Formula	Symmetry	Functional	Result
Cu$_4$FePd$_4$	I4/mmm	r2SCAN	3d-projected local density of states at the Fermi level per eV per iron atom 0.66; 4d-projected local density of states at the Fermi level per eV per palladium atom 0.24; 3d-projected local density of states at the Fermi level per eV per copper atom 0.11
GeTiY	I4/mmm	r2SCAN	4d-projected local density of states at the Fermi level per eV per yttrium atom 0.44; 3d-projected local density of states at the Fermi level per eV per titanium atom 0.69; 4s-projected local density of states at the Fermi level per eV per germanium atom 0.004; 4p-projected local density of states at the Fermi level per eV per germanium atom 0.083
Ba3Si2N4	Imma	r2SCAN	5d-projected local density of states at the Fermi level per eV per barium atom 0.57; 3p-projected local density of states at the Fermi level per eV per silicon atom 0.004; 2p-projected local density of states at the Fermi level per eV per nitrogen atom 0.022
NiPt12Ga3	P4/mmm	r2SCAN	3d-projected local density of states at the Fermi level per eV per nickel atom 2.06; 5d-projected local density of states at the Fermi level per eV per platinum atom 0.89; 4s-projected local density of states at the Fermi level per eV per gallium atom 0.098; 4p-projected local density of states at the Fermi level per eV per gallium atom 0.11
CaLa$_2$S$_4$Sr	P2/m	r²SCAN+rVV10	4d-projected local density of states at the Fermi level per eV per strontium atom 0.31; 3d-projected local density of states at the Fermi level per eV per calcium atom 0.24; 5d-projected local density of states at the Fermi level per eV per lanthanum atom 1.00; 4f-projected local density of states at the Fermi level per eV per lanthanum atom 0.15; 3p-projected local density of states at the Fermi level per eV per sulfur atom 0.064
BPt$_4$	Ccce	r2SCAN	5d-projected local density of states at the Fermi level per eV per platinum atom 0.41; 2p-projected local density of states at the Fermi level per eV per boron atom 0.080
As$_6$Ru$_7$Sc$_4$	Im$\bar{3}$m	r2SCAN	3d-projected local density of states at the Fermi level per eV per scandium atom 0.34; 4d-projected local density of states at the Fermi level per eV per ruthenium atom 0.98; 4s-projected local density of states at the Fermi level per eV per arsenic atom 0.011; 4p-projected local density of states at the Fermi level per eV per arsenic atom 0.13
Y2NiGa3	Pmm2	r2SCAN	4d-projected local density of states at the Fermi level per eV per yttrium atom 0.64; 3d-projected local density of states at the Fermi level per eV per nickel atom 0.51; 4s-projected local density of states at the Fermi level per eV per gallium atom 0.014; 4p-projected local density of states at the Fermi level per eV per gallium atom 0.33